At the PET-OMAD-S+D3(BJ) (machine-learned potential) level, Hf₃Si₃N₈ in Imm2, no. 44 (remark: without LO-TO splitting) shows a highest zone-center phonon frequency of 993 cm-1.